First-principles data

Formula & Space group & System & Method & Remark & Result \\
\hline
c-Si & - & Fe interstitial paired with substitutional Sn, charge +1, spin 3/2, about C2v symmetry, nucleus: Si with 4 Si at 2.34 to 2.41 Å and 1 Fe at 2.77 Å, 2.77 Å from the atom with the most spin, mean of 4 alike & HSE06 hybrid DFT & the isotropic part lacks core polarization & isotropic ²⁹Si hyperfine coupling a -5.09 MHz; axial ²⁹Si hyperfine coupling b (A∥ = a + 2b) -0.33 MHz \\
gas-phase dissociative ionization e⁻ + SnEt2 → SnEt⁺ + C2H5 + 2 e⁻ & - & - & r2SCAN-D4//ωB97X-D3(BJ) & not checked against measurements & thermochemical threshold energy at 0 K 8.72 eV \\
Nd-doped polar orthorhombic ZrO2 (Pca2₁) with Nd on 6.25% of cation sites and charge-compensating vacancies on 1.56% of O sites & - & film orientation (001), biaxial strain +2%, alloy model: one Zr30Nd2O63 SQS, domain state: single, tensor axes: 1 = long axis, 3 = P direction from the fluorite reference & r2SCAN+rVV10 & not checked against measurements & elastic constant C11 230 GPa; elastic constant C22 335 GPa; elastic constant C33 324 GPa; elastic constant C23 102 GPa; elastic constant C13 69 GPa; elastic constant C12 69 GPa \\
SiF3-N(SiH3)2 + H3PO4 reaction in water (Si–N bond breaking, silicon nitride cluster model) & - & plus 3 explicit H2O, etchant conc. 1 M, proceeding associatively & r2SCAN-D4/SMD//B3LYP-D4 & this method missed its lab check & Gibbs energy of the reactant complex relative to the separated reactants (25 °C) 24.6 kJ/mol; Gibbs energy of the first transition state relative to the separated reactants (Si-O forms, 25 °C) 26.2 kJ/mol; Gibbs energy of the first intermediate relative to the separated reactants (adduct, 25 °C) 7.7 kJ/mol; Gibbs energy of the second transition state relative to the separated reactants (H transfer, 25 °C) 32.6 kJ/mol; Gibbs energy of the second intermediate relative to the separated reactants (adduct, 25 °C) 12.4 kJ/mol; Gibbs energy of the third transition state relative to the separated reactants (Si-N breaks, 25 °C) 23.3 kJ/mol \\
ZrO2 & #29 & Sr atom occupying a Zr lattice site & HSE06 hybrid DFT & this charge state isn't settled & distance from the Sr atom to its nearest neighbour, O (charge -2) 2.27 Å; displacement of the Sr atom from the lattice site (charge -2) 0.10 Å \\
rocksalt MgO with 2 Mg replaced by Be in a supercell of 16 formula units & - & one quasi-random cell, (001) film clamped to the lattice of NbN, space group P1, pseudocubic axes a ≤ b, single domain at 0 K and fixed strain & DFT-LDA & not checked against measurements; r2SCAN+rVV10 missed a lab check of how strain shifts anatase's soft mode; r2SCAN+rVV10 misses the rise in permittivity seen in real (Be,Mg)O films & polarization induced by 1 MV/cm (normal to the film, in the softer sense) 0.60 μC/cm²; energy density stored at 1 MV/cm (normal to the film, in the softer sense) 0.30 J/cm³ \\
reaction Pt(C2H4)(CO)3(g) → Pt(C2H4)(CO)2(g) + CO(g) & - & - & B2GP-PLYP-D3(BJ)//ωB97X-D3(BJ) & not checked against measurements & bond dissociation energy at 0 K 0.29 eV \\
missing oxygen atom in amorphous In-Zn oxide with an In-to-Zn atomic ratio of 1:2 & - & O environment 2In + 2Zn, 9-site mean & HSE06 hybrid DFT & a learned potential made the glass; probably too shallow; leaves out levels buried in the valence band; some of its traps are shallow in r2SCAN, and may ionise in a larger cell & filled Kohn-Sham defect level relative to the conduction band minimum (charge 0) -0.93 eV \\
clean (110) facet of Mo & - & reaction AcOH → C2H3O* + O* + H* (in which further bonds part too; AcOH = acetic acid), in-plane cell area 1.12 nm², pressure of the gas 10 Pa & transition-state theory on rev-vdW-DF2//r2SCAN+rVV10 & this method missed its lab check on sticking probabilities; other bonds change too; the adsorbed molecule has a nearly broken bond & log10 of the net rate per site in s⁻¹, ignoring competing reactions (150 °C) 4.5; log10 of the net rate per site in s⁻¹, ignoring competing reactions (250 °C) 4.5; log10 of the net rate per site in s⁻¹, ignoring competing reactions (350 °C) 4.4; log10 of the net rate per site in s⁻¹, ignoring competing reactions (450 °C) 4.4 \\
non-crystalline InGaZnO4 formed by cooling at 3 kelvin per picosecond & - & O atom (neighbours In at 2.07 Å (which has 6 O), In at 2.10 Å (5 O), In at 2.18 Å (5 O)), pristine, quenched model 2, 1 eV broadening, energies calibrated against the measured ZnO peak & r2SCAN with half a core hole & such values missed their lab check; a learned potential made the glass & onset of the O K-edge absorption (where the cross-section reaches 0.25 Mb) 531.39 eV; centroid of the O K-edge absorption (over 528 to 548 eV) 537.97 eV; peak energy of the O K-edge absorption (1st of 3 peaks) 533.3 eV; peak energy of the O K-edge absorption (2nd of 3 peaks) 535.7 eV; peak energy of the O K-edge absorption (3rd of 3 peaks) 537.2 eV \\
HfZrO4 & #7 & H interstitial paired with a Hf-site vacancy, polar orthorhombic polymorph, Hf/Zr ordered in alternate (001) layers, net charge -3, local symmetry C1 & r2SCAN meta-GGA & - & bond length H-O (at the defect) 0.967 Å; distance H···O (to the nearest acceptor that the defect's H faces) 2.36 Å; net spin moment 0 μB \\
gas-phase reaction Al(acac)Cl2 → Al(CH3)Cl2 + CH3C(O)CHCO & - & acac: acetylacetonate & optB88-vdW//PBE0-D3(BJ) & not checked against measurements & reaction enthalpy at 298 K 342.8 kJ/mol \\
amorphous TiO2 surface bearing 4.1 OH groups per nm² & - & reaction O-[C4H12NSi]* + Ti(NMe2)4 → O-Ti(NMe2)3* + [C4H12NSi]NMe2* (Ti(NMe2)4 = tetrakis(dimethylamido)titanium) at a full inhibitor layer of bis(dimethylamino)dimethylsilane (bound by SiMe2(NMe2)2 + H* → SiC4H12N* + C2H7N; 2.0 per nm²), lateral cell area: 1.46 nm² & rev-vdW-DF2//r2SCAN+rVV10 & not checked against measurements; from a constrained structure, not a true saddle; one patch of a glass that a learned potential made; the true top may be higher & transition-state energy (relative to the separated reactants) 0.61 eV; activation barrier (from the adsorbed state) 1.38 eV \\
4H-SiC (000-1) surface with the remaining sites H-covered & - & reaction SiHCl3(g) → SiHCl2* + Cl* (dissociative adsorption) at two neighbouring top atoms (bare C and bare C), 0.98 nm² slab cell & r2SCAN+rVV10 & this method missed its lab check on barriers; a spin crossing wasn't calculated; its electronic state is in doubt & activation barrier (from the adsorbed state) 0.73 eV; transition-state energy (relative to the separated reactants) 0.35 eV; reverse barrier 3.07 eV; overall barrier (largest rise from any state to a later one) 0.73 eV \\
Sc-doped antipolar o-ZrO2 (Pbca), Sc on 6.25% of cation sites, 1.56% compensating and 1.56% uncompensated V_O as fractions of O sites & - & cell and ions relaxed to zero stress, single Zr30Sc2O62 SQS cell & r2SCAN+rVV10 & not checked against measurements & shortest edge of the pseudocubic cell 5.031 Å; middle edge of the pseudocubic cell 5.086 Å; longest edge of the pseudocubic cell 5.247 Å \\
cleavage of the In(NH2)2–Cl bond in gas-phase InCl(NH2)2 & - & - & ωB97M-V//ωB97X-D3(BJ) & not checked against measurements & bond dissociation energy at 0 K 4.09 eV \\
clean NiSi(010) surface (indexed in Pnma with b as the shortest axis) & - & N atom (bonded to 2 H and N) of intact adsorbed N2H4, adsorbed at an areal density of 0.89/nm² & r2SCAN on r2SCAN+rVV10 geometries & the thin slab distorts; the surface is metastable, as it has a lower form; at best metastable, as a reacted form is lower & Bader charge of N (ground state) -0.77 e; Bader charge of N (with the core hole, counting its charge) -0.94 e; adsorbate's gain of Bader electrons with the core hole (which overstates the charge transfer) 0.51 \\
Sc-doped polar orthorhombic Hf0.5Zr0.5O2 (Pca2₁) with Sc on 6.25% of cation sites and charge-compensating vacancies on 1.56% of O sites & - & (111) film, -1% biaxial strain, Hf15Zr15Sc2O63 SQS cell, homogeneous polarization switching with polar and spacer layers interchanged & HSE06 on r2SCAN+rVV10 geometries & - & calculated band gap (at the transition state) 5.44 eV \\
Sc in place of Al paired with Sc in place of Al at the 180° domain wall on (21-30) in wurtzite AlN & - & an IDB* with a kink every 2½ cells, whose step moves those kinks, charge 0, defect at (0.333, 0.667, 0) and (-0.333, 0.333, 0.5) of the non-polar parent's cell, one defect per 82 Å² of wall & PBEsol on r2SCAN+rVV10 geometries & not checked against measurements & binding energy to the wall (positive if they attract) 0.047 eV; size of its energy difference between the two domains 0.000 eV \\
monoclinic ZrO2, space group P21/c, doped with calcium (6.25% of cation sites) and containing 3.12% compensating oxygen vacancies & - & cell and ions relaxed to zero stress, single Zr30Ca2O62 SQS cell & r2SCAN meta-GGA & not checked against measurements & shortest edge of the pseudocubic cell 5.181 Å; middle edge of the pseudocubic cell 5.205 Å; longest edge of the pseudocubic cell 5.356 Å \\
InGaZnO4 (R3m) with F on 1.56% of the O sites (7.7×10²⁰ cm⁻³) & - & crystal with Ga and Zn in separate layers, periodic array of neutral dopants, site beside 1 Ga and 3 Zn, at the undoped r2SCAN lattice, site symmetry 3m, no spin-orbit coupling & TASK on r2SCAN geometries & not checked against measurements; another form is close in energy, and other methods may prefer it & number of free electrons per dopant 1 \\
unsupported 5-cation-layer HfO2 (111) slab cleaved from the cubic Fm-3m phase & - & H2O adsorbed on both faces, 4 per 44 Å² on each & r2SCAN+rVV10 & not checked against measurements; the film left that phase as it relaxed, and what it became depends on the search; some molecules are loosely bound and turn easily; sensitive to the arrangement of H & spacing between cation layers 1 and 2 (counted from the face with the higher vacuum level) 3.110 Å; spacing between cation layers 2 and 3 (counted from the face with the higher vacuum level) 3.126 Å; spacing between cation layers 3 and 4 (counted from the face with the higher vacuum level) 3.127 Å; spacing between cation layers 4 and 5 (counted from the face with the higher vacuum level) 3.109 Å \\
RuAl & #221 & free-standing 0.78 nm thick (111) film, 9-atomic-layer slab, Al termination on both surfaces, ordered H overlayer adsorbed on the upper one at a coverage of 6.5 atoms/nm², 300 K, current ∥ [1-21] & r2SCAN meta-GGA & not checked against measurements & ballistic conductance per width 5.79 G₀/nm; ballistic conductance per cross-sectional area 0.579 ×10¹⁵ S/m²; ratio to the bulk's ballistic conductance per area 0.423; ratio to the bulk's conductivity (at the same constant relaxation time) 0.265; ratio to the clean film's ballistic conductance (along the same crystal direction) 1.16 \\
a free-standing (0001) film of 4 cation layers cut from hexagonal (P-3m1) La2O3 & - & indexed on a 3.9 × 3.9 × 6.1 Å cell, bare & one-shot HSE06 on r2SCAN+rVV10 orbitals and geometries & not checked against measurements; the k-mesh can miss a band edge & electron affinity (from the bulk band edge, mean of both faces) 0.89 eV \\